Computed values

AgAlS4Sn (space group I-4) by DFT (r2SCAN) => hydrogenic donor binding energy 63.2 meV, donor Bohr radius 13.7 Å, static relative permittivity ε_r screening a point charge 8.4
Se5Te (space group C2) by r2SCAN+rVV10 => hydrogenic donor binding energy 11.6 meV, donor Bohr radius 41.5 Å, static relative permittivity ε_r screening a point charge 14.9
AuSbSr2 (space group Fm-3m) by r2SCAN+rVV10 => hydrogenic donor binding energy 4.9 meV, donor Bohr radius 46.4 Å, static relative permittivity ε_r screening a point charge 29.1
BaO7Rb2Ta2 (space group I4/mmm) by DFT (r2SCAN) => hydrogenic donor binding energy 18.1 meV, donor Bohr radius 10.0 Å, static relative permittivity ε_r screening a point charge 40.3
BaO2Zn (space group P3121) by DFT (r2SCAN) => hydrogenic donor binding energy 40.9 meV, donor Bohr radius 12.9 Å, static relative permittivity ε_r screening a point charge 13.6
GaNa3S3 (space group P21/c) by DFT (r2SCAN) => hydrogenic donor binding energy 65.6 meV, donor Bohr radius 12.0 Å, static relative permittivity ε_r screening a point charge 9.5
SeTe4Zn5 (space group P3m1) by r2SCAN+rVV10 => hydrogenic donor binding energy 26.5 meV, donor Bohr radius 26.9 Å, static relative permittivity ε_r screening a point charge 10.0
MgP2 (space group Pna21) by DFT (r2SCAN) => hydrogenic donor binding energy 141.2 meV, donor Bohr radius 6.0 Å, static relative permittivity ε_r screening a point charge 8.5
La2MgO2Se2 (space group P-4m2) by DFT (r2SCAN) => hydrogenic donor binding energy 101.0 meV, donor Bohr radius 4.6 Å, static relative permittivity ε_r screening a point charge 15.8
CdMgP4Si2 (space group I-4) by DFT (r2SCAN) => hydrogenic donor binding energy 47.6 meV, donor Bohr radius 13.7 Å, static relative permittivity ε_r screening a point charge 11.0
AlCuHg2Te4 (space group I-4) by r2SCAN+rVV10 => hydrogenic donor binding energy 2.5 meV, donor Bohr radius 167.4 Å, static relative permittivity ε_r screening a point charge 16.9
BeP2Sn (space group I-42d) by DFT (r2SCAN) => hydrogenic donor binding energy 42.7 meV, donor Bohr radius 13.7 Å, static relative permittivity ε_r screening a point charge 11.7
HgMg4S5 (space group R3m) by r2SCAN+rVV10 => hydrogenic donor binding energy 68.4 meV, donor Bohr radius 13.1 Å, static relative permittivity ε_r screening a point charge 8.1
Zn3SeS2 (space group Cc) by DFT (r2SCAN) => hydrogenic donor binding energy 31.6 meV, donor Bohr radius 25.5 Å, static relative permittivity ε_r screening a point charge 8.9
rutile O2Sn (space group P42/mnm) by DFT (r2SCAN) => hydrogenic donor binding energy 28.4 meV, donor Bohr radius 22.7 Å, static relative permittivity ε_r screening a point charge 11.1
Ca3Al2P4 (space group C2/c) by DFT (r2SCAN) => hydrogenic donor binding energy 66.8 meV, donor Bohr radius 6.7 Å, static relative permittivity ε_r screening a point charge 16.3